Computed values

Calculations on the reaction [C6H4N3]* + MoO2Cl2 → Cl* + [C6H4N3]MoO2Cl at a full inhibitor layer of benzotriazole (bound by benzotriazole + OH* → C6H4N3* + H2O; 2.1 per nm²) on amorphous SiO2 with 4.1 OH per nm² (1.45 nm² cell, gas at 10 Pa) with transition-state theory on r²SCAN+rVV10 (remark: not checked against measurements; an unconfirmed saddle; one patch of a glass that a learned potential made; the slab has a lower form; with estimated vibrations) yield a log10 of the pre-exponential factor for the reaction from the adsorbed state in s⁻¹ at 400 °C of 13.2 and a log10 k_fwd (k_fwd in s⁻¹, adsorbed reactant) at 400 °C of 2.2.
With r2SCAN meta-GGA, we obtain for a Zn atom (neighbours O at 1.90, 1.97 and 1.99 Å; nearest metal Zn at 2.90 Å; 1.99 Å from the defect) with the most spin in its sphere at an O vacancy (charge +1; the missing O was bonded to 4 Zn; nearest metals Zn at 2.0 Å, Zn at 2.0 Å, Zn at 2.1 Å, Zn at 2.2 Å and Zn at 2.8 Å) in a-GaZnO (Ga:Zn = 1:5) (remark: not checked against measurements; a learned potential made the glass; it may ionize in a larger cell; the isotropic part lacks core polarization; this form is never the stable one in HSE06) a Fermi contact term a_iso for ⁶⁷Zn of 140 MHz, a ⁶⁷Zn hyperfine principal value (smallest in magnitude) of 135 MHz, a principal ⁶⁷Zn HFCC (middle in magnitude) of 136 MHz and a ⁶⁷Zn hyperfine principal value (largest in magnitude) of 150 MHz.
With GGA-PBEsol, we obtain for wurtzite GaN with Ca on 16.7% of the cation sites and Sn on 16.7% of the cation sites (stress-free, one quasi-random Ga32Ca8Sn8N48 cell) (remark: not checked against measurements) an a-axis lattice parameter of 3.332 angstrom and a lattice constant c of 5.359 angstrom.
Calculations on the reaction Ti(N(CH3)2)2(C2H4)Cl* → Ti(N(CH3)2)2Cl* + C2H4* on Al-terminated γ-TiAl(110) with optB88-vdW//rev-vdW-DF2 (remark: this method puts whole depositions too far uphill) yield a ΔE_rxn (species adsorbed separately) of 0.13 eV.
With r2SCAN meta-GGA, we obtain for regular Ga-O bond near the a-Al2O3/a-InGa3Zn2O8 interface (0.9 Å into the amorphous InGa3Zn2O8 from interface 2, total charge 0, reaction: Ga-O + H2O → Ga-OH + H-O) (remark: one path at one site in one model; not checked against measurements) a reverse barrier of 0.81 eV.
With HSE06 on r²SCAN geometries, we obtain for a Zn atom (bonded to 4 O; 3.32 Å from the defect) at interstitial H (charge -1; as H on metal; nearest metals Zn at 1.7 Å, In at 2.0 Å, Ga at 2.7 Å, In at 3.2 Å and In at 3.3 Å) in amorphous In-Ga-Zn-O (In:Ga:Zn = 2:1:1) (remark: such values missed their lab check; a learned potential made the glass; usually not the lowest form at this charge) a ⁶⁷Zn C_Q of 24.2 MHz.
Calculations on an In atom (bonded to 4 O; to 5 O without the defect; 2.32 Å from the defect) at an O vacancy (charge +2; the missing O was bonded to 3 In; nearest metals In at 2.2 Å, In at 2.3 Å, In at 2.3 Å, In at 3.6 Å and In at 3.6 Å) in a-InGaO (In:Ga = 3:1) with HSE06 on r²SCAN geometries (remark: such values missed their lab check, which had only other elements; a learned potential made the glass; the sign means little, as η is near 1) yield a C_Q (e²qQ/h) of ¹¹⁵In of 325 MHz.
Calculations on the reaction [C2H5O]* + Ru(tmm)(CO)3 → [C2H5O]Ru(tmm)(CO)2* + CO (Ru(tmm)(CO)3 = tricarbonyl(trimethylenemethane)ruthenium) at a full inhibitor layer of ethanol (bound by EtOH + OH* → C2H5O* + H2O; 4.7 per nm²), less one molecule per cell, on non-crystalline Ta2O5 with 4.7 surface OH groups per square nanometer (A = 1.27 nm², P = 10 Pa) with transition-state theory on r²SCAN+rVV10 (remark: not checked against measurements; an unconfirmed saddle; one patch of a glass that a learned potential made; the slab has a lower form; with estimated vibrations) yield a log10 of the pre-exponential factor for the reaction from the adsorbed state in s⁻¹ at 250 °C of 12.2 and a log10 k_fwd (k_fwd in s⁻¹, adsorbed reactant) at 250 °C of -5.0.
Calculations on a calcium dopant on a gallium site (CaGa) in cubic gallium(III) arsenide (1×10²⁰ cm⁻³ of defects in the -1 charge state, neglecting phonon-carrier scattering) with PBEsol (partly with r²SCAN force constants) + T-matrix and Boltzmann transport (remark: the same calculation in r2SCAN missed its lab check on dopants that give free carriers; the defect's scattering is probably a little low; from a small supercell, whose images affect the defect strongly) yield a kL (T = 200 K) of 23.2 W/m-K, a kL (T = 400 K) of 13.5 W/m-K and a kL (T = 600 K) of 9.60 W/m-K.
With PBEsol + Boltzmann transport with a constant relaxation time, we obtain for monoclinic Pd2PbBi (Cm) (relaxed using the r2SCAN functional, c the shortest axis and b the longest) (remark: the same calculation in r2SCAN missed its lab check on Hall coefficients for a constant mean free path; the mean Hall coefficient's sign depends on the scattering that is assumed) an ordinary Hall effect (OHE) coefficient averaged over orientations at 295 K (weak field, negative for electrons) of -0.648 ×10⁻¹⁰ m³/C.
Calculations on the reaction [C4H9S]* + MoO2Cl2 → Cl* + [C4H9S]MoO2Cl at a full inhibitor layer of butanethiol (bound by BuSH → C4H9S* + ½ H2; 5.4 per nm²), less one molecule per cell, on clean Pt(111) (1.67 nm² periodic slab model) with rev-vdW-DF2//r²SCAN+rVV10 (remark: not checked against measurements; the separated products may be too high) yield a reaction energy to the fully separated products, referenced to the separated reactants of 1.33 eV.
With r²SCAN ΔSCF on r²SCAN+rVV10 geometries, we obtain for an N atom (bonded to 3 C, and to Hf of the surface) of intact adsorbed NEt3 on non-crystalline HfO2 carrying 6.7 OH per nm² of surface (coverage 0.84 × 10¹⁴ cm⁻²) (remark: its lab check passed, but had no case like this; one small patch, and a learned potential made the glass) an EB(N 1s) (adsorbate-free surface E_vac = 0, calibrated to one experimental line) of 403.90 eV.